According to r2SCAN, AlAu2Mg (space group No. 225) has a ΔHf of -0.48 eV atom⁻¹.

At the r²SCAN+rVV10 level, CdGaRb2Sb2 (space group No. 72) shows a ΔHf of -0.45 eV atom⁻¹.

According to r2SCAN, BaNiHfS3 (space group P21/m) has a ΔHf of -1.70 eV atom⁻¹.

According to r2SCAN, B3MoY (space group No. 11) has a ΔHf of -0.65 eV atom⁻¹.

At the r2SCAN level, Ga3Ge2Mg8 (space group No. 65) shows a ΔHf of -0.18 eV atom⁻¹.

According to r2SCAN, Au3Ge4La2Ti (space group No. 115) has a ΔHf of -0.67 eV atom⁻¹.

At the r²SCAN+rVV10 level, Cl8H2PRb (space group No. 2) shows a ΔHf of -1.00 eV atom⁻¹.

At the r2SCAN level, Ge2O8PaSc (space group No. 119) shows a ΔHf of -2.82 eV atom⁻¹.

At the r²SCAN+rVV10 level, Br2S2TbTm (space group No. 25) shows a ΔHf of -2.30 eV atom⁻¹.

At the r2SCAN level, Mo3V2W2 (space group No. 12) shows a ΔHf of -0.10 eV atom⁻¹.

At the r2SCAN level, Ag2ErHoSe4 (space group No. 35) shows a ΔHf of -1.43 eV atom⁻¹.

At the r2SCAN level, MgSbZr (space group No. 129) shows a ΔHf of -0.64 eV atom⁻¹.